Compound, Symmetry, System, Theory, Remark, Result
amorphous In-Ga-Zn oxide (In:Ga:Zn = 1:1:2), -, "In atom (with a share of the trapped electrons; neighbours O at 2.17, 2.18, 2.50 and 2.53 Å; nearest metal Zn at 2.66 Å; 1.79 Å from the defect) at an O vacancy holding one H (charge -1; as H on metal; the missing O was bonded to 1 In and 3 Zn; nearest metals Zn at 1.7 Å, In at 1.8 Å, Zn at 2.2 Å, Zn at 2.5 Å and Zn at 3.5 Å)", DFT (r2SCAN), "not checked against measurements; a learned potential made the glass; it may ionize in a larger cell; metals trap two of the electrons, and in HSE06 such forms are almost never as stable as charge +1; without the cell's charged background, about 0.2 eV higher per unit of positive charge; with the core hole its sign may differ", initial-state In 1s binding-energy shift (relative to its element's mean in the defect-free film) -0.02 eV; initial-state In 1s binding-energy shift (relative to the same atom without the defect) -0.01 eV
zinc-blende gallium(III) antimonide, -, "point defect Ti_Ga, μ_tot(q = 0) = 1 μB, μ_tot(q = -1) = 2 μB", HISS, such values missed their lab check, emission width at 0 K (electron capture at charge 0) 0.08 eV; emission width at 0 K (hole capture at charge -1) 0.08 eV
the reaction Mo(CH2CHCH2)(CO)2* → Mo(CH2CHCH2)(CO)* + CO* on Mo(111), -, -, RPBE//rev-vdW-DF2, this method puts whole depositions too far uphill, reaction energy (each species adsorbed separately) -0.07 eV
bare Cu(100) surface, -, "surface Cu atom (bonded to 2 H and 8 Cu; 0.1 Å above the adsorbate-free surface's top heavy atom) beside the adsorbed product of the step H2 → H* + H* (H2 dissociates at a bond to H), θ = 0.99 nm⁻²", RPBE ΔSCF on r2SCAN+rVV10 geometries, the product may have lower forms, "core-level Cu 2p3/2 binding energy (from the Fermi level, calibrated to one measured line) 932.80 eV; core-level Cu 2p3/2 binding-energy shift (relative to the substrate's own line) -0.01 eV"
rhombohedral BaTiO3, R3m, Ag on Ba's site, DD-RSH-CAM, less sure for a partly filled d or f shell; this method missed its lab check, transition level above valence band (+1/-1) 1.29 eV; transition level below conduction band (+1/-1) 3.90 eV
zinc-blende GaAs, F-43m, "S on As's site next to Zn on Ga's site, charge 0, atom: Zn with 3 As at 2.43 Å and 1 S at 2.50 Å, part of the defect", HSE06 ΔSCF on r2SCAN geometries, "such values missed their lab check, which had only other elements; one k-point can split like atoms by about 0.3 eV", core-level Zn 2p binding-energy shift (relative to Zn on Ga's site at charge -1) 0.56 eV
bare wz-ZnO(101̄0), -, "recoil ejection of Zn from the surface, PKA: Zn, 3 Zn-O bonds to the surface, depth 0.34 Å below the highest atom, recoil energy 9.671 eV at polar angle 25° from the outward normal, random unblocked azimuth, 1.34 nm² cell, 0 K, single MD trajectory", r2SCAN molecular dynamics, -, kinetic energy of the Zn along the normal (at 141.49 fs) 0.56 eV; kinetic energy of the Zn along the normal (at 180.09 fs) 0.49 eV
HfZrO4, Pc, "Ta on Hf's site next to Y on Zr's site, polar orthorhombic phase, Hf and Zr in alternate (001) planes, charge -1, spin 1/2, about C1 symmetry, nucleus: Y with 7 O at 2.19 to 2.37 Å, part of the defect, 3.71 Å from the atom with the most spin", hybrid DFT (HSE06), hardly checked against measurements for such a metal; the isotropic part lacks core polarization, isotropic ⁸⁹Y hyperfine coupling a -0.07 MHz; axial ⁸⁹Y hyperfine coupling b (A∥ = a + 2b) -0.09 MHz
Si₀.₂₅Ge₀.₇₅(001)-2×1 (clean), -, "band of the rock of AsH2 bonded to Si (one mode per cell) at the reacting site after the step AsH3(g) → AsH2* + H* (at the two atoms of one dimer (bare Si and bare Si)), in-plane cell area of 2.5 nm²", r2SCAN+rVV10, not checked against measurements; the product may have lower forms, "infrared intensity (per cell, field normal to the surface) 1.7 km/mol"
the fourth transition state in the aqueous cleavage of the Si-O bond of SiF3-OSn(OH)3 (a cluster model of a silicate of Sn) by F⁻, -, "3 further explicit waters, etchant at 1 mol/L, associative path; at this point: H transfer", B3LYP-D4/C-PCM, -, Si-O distance (bond to the leaving group) 1.822 Å; magnitude of the imaginary frequency 516 cm-1
"initially bare Al(111), then modified (added Br: 4.8 per nm²)", -, "recoil ejection of AlBr from the surface, kick along the outward normal to the group AlBr as a whole with ligands that it shared with its neighbours, which has 7 Al-Al and 1 Br-Al bonds to the surface and whose Al lies 3.38 Å below the highest atom, 0.83 nm² cell at 0 K, one trajectory after a recoil of 3.276 eV", r2SCAN molecular dynamics, -, kinetic energy of the AlBr along the normal (at 23.26 fs) 2.83 eV; kinetic energy of the AlBr along the normal (at 46.64 fs) 2.26 eV; kinetic energy of the AlBr along the normal (at 73.91 fs) 1.74 eV; kinetic energy of the AlBr along the normal (at 101.18 fs) 1.29 eV; kinetic energy of the AlBr along the normal (at 140.14 fs) 0.78 eV; kinetic energy of the AlBr along the normal (at 186.89 fs) 0.43 eV
HfN, Fm-3m, "free-standing 1.05 nm diameter [110] nanowire, 24 atoms per repeat, as Hf12N12, 300 K, current along the wire", DFT (r2SCAN), "not checked against measurements; magnetic here, unlike the bulk, perhaps spuriously", ballistic conductance (Fermi level shifted by -0.2 eV) 4.07 G₀; ballistic conductance (Fermi level shifted by -0.1 eV) 4.09 G₀; ballistic conductance (Fermi level shifted by +0.1 eV) 3.70 G₀; ballistic conductance (Fermi level shifted by +0.2 eV) 4.02 G₀
elementary step OCHCH₂CO* + * → OCCH₂CO* + H* on Ir(100), -, -, rev-vdW-DF2, this method missed its lab check, activation barrier from the adsorbed reactant 0.33 eV
baddeleyite (zirconium oxide), -, "nearest-neighbor N_O–Ta_Zr pair, charge -1, spin 1/2, on the O site with 4 Zr at a mean 2.21 Å, about C1 symmetry, nucleus: Zr with 6 O at 2.08 to 2.29 Å and 1 N at 2.12 Å, 3.93 Å from the atom with the most spin", hybrid DFT (HSE06), hardly checked against measurements for such a metal; the isotropic part lacks core polarization, axial ⁹¹Zr hyperfine coupling b (A∥ = a + 2b) -1.11 MHz
an adlayer of acac on Rh(100), -, "1.82 nm² cell, acac: acetylacetonate", rev-vdW-DF2, not checked against measurements, "mean formation energy per adsorbate (3.9 per nm², against CH4(g), H2O(g) and H2(g)) 4.57 eV; mean formation energy per adsorbate (4.4 per nm², against CH4(g), H2O(g) and H2(g)) 4.87 eV; mean formation energy per adsorbate (5.0 per nm², against CH4(g), H2O(g) and H2(g)) 5.08 eV"
gaseous WCl5(NHtBu)⁻, -, "doublet, anion of: (tert-butylamido)pentachlorotungsten", ωB97X-D3(BJ), -, highest Hirshfeld spin population on one Cl atom 0.07; Hirshfeld spin population on the tert-butylamido ligand 0.01